Crystal  Case  Functional  Remark  Result
gaseous trifluoroacetic acid (CF3COOH)  F atom (bonded to C; one of 3 alike), one molecule in free space  PBEsol ΔSCF on r2SCAN+rVV10 geometries  -  F 1s ionization potential (IP, relative to vacuum, aligned to one experimental line) 694.54 eV; F 1s binding energy shift relative to F bonded to H in gas-phase HF 0.23 eV
the aqueous cleavage of the Si-N bond of Si(NHSiH3)2F-NHSiH3 (a cluster model of silicon nitride) by water (helped by F⁻)  3 further explicit waters, etchant at 1 mol/L, associative path  LC-ωPBE-D3(BJ)/SMD//B3LYP-D4  this method missed its lab check  Gibbs free energy of the reactant complex relative to the separated reactants at 25 °C 28.6 kJ/mol; Gibbs energy of activation for TS1 measured from the separated reactants (Si-O formation and H transfer, 25 °C) 69.8 kJ/mol; ΔG(INT1, adduct) at 25 °C relative to separated reactants 42.0 kJ/mol; TS2 free energy vs. free reactants (2 H transfers, 25 °C) 54.7 kJ/mol; ΔG of the second intermediate vs. separated reactants (adduct, 25 °C) 22.8 kJ/mol; ΔG_PC relative to isolated reactants (T = 25 °C) -5.2 kJ/mol
hybrid organosilica glass (SiCOH) with CH2 substituted for one in four bridging oxygens (simulation cell Si32C16O48H32)  reaction Si-C + HF → Si-F + H-C of one molecule with one Si-C bond, at a typical Si–C linkage of 1.86 Å, target Si bonded to 2 O and 2 C, leaving C to 2 H and 2 Si, with Si–C–X angles of 108°, 110° and 118°  r2SCAN on r2SCAN+rVV10 geometries  barely checked against measurements; the glass is a bond-switching model; probably about 0.2 eV too low, to judge by coupled cluster on molecules  energy of the transition state with respect to the separated reactants (free molecule and glass) 1.63 eV; E_TS − E(lowest state of the molecule beside the bond) 2.06 eV
cyclo[CH(O)CHCHCHCHCH]_ad + O_ad → cyclo[CCHCH(O)CHCHCH]_ad + OH_ad on the (211) surface of Rh  -  optB88-vdW//rev-vdW-DF2  the same calculation in rev-vdW-DF2 missed its lab check; a lower minimum lies just before the saddle  E_act vs. separately adsorbed reactants 1.11 eV
the reaction NH* + O* → OH* + N* on Si-terminated Mo3Si(110)  -  RPBE//rev-vdW-DF2  -  E_act vs. separately adsorbed reactants 0.74 eV
diamond cubic Si  sulfur on a lattice site, charge +1, spin 1/2, about C3v symmetry, nucleus: Si with 3 Si at 2.35 Å and 1 S at 2.42 Å, 3.97 Å from the atom with the most spin  HSE06  the isotropic part lacks core polarization  weakest principal silicon-29 hyperfine coupling -9.22 MHz; intermediate-magnitude principal value of the ²⁹Si hyperfine tensor -9.22 MHz; ²⁹Si A-tensor eigenvalue of greatest magnitude -40.4 MHz
amorphous SiO2 with 4.1 OH per nm²  reaction O-[C3H9Si]* + Hf(MeCp)2Me2 → O-Hf(MeCp)2Me* + [C3H9Si]Me (Hf(MeCp)2Me2 = dimethylbis(methylcyclopentadienyl)hafnium) at a full inhibitor layer of (dimethylamino)trimethylsilane (bound by SiMe3(NMe2) + H* → SiC3H9* + C2H7N; 2.8 per nm²), less one molecule per cell,, 1.45 nm² cell  ωB97M-V//r2SCAN+rVV10  not checked against measurements; one patch of a glass that a learned potential made; the slab has a lower form  ΔE_r for forming the adsorbed products from the non-interacting reactants -1.50 eV; overall reaction energy, separated reactants to separated products -0.97 eV
interstitial F in a non-crystalline In-Ga-Zn mixed oxide (In:Ga:Zn = 4:1:1 by moles of metal)  fluoride bridging three In atoms when the charge is -1, In–F bonds 2.08 Å, 2.15 Å and 2.26 Å long, E_F at the conduction band bottom, F chemical potential taken from ½F2  HSE06  a learned potential made the glass; not checked against measurements; one site in one model  defect formation energy, q = -1 -2.70 eV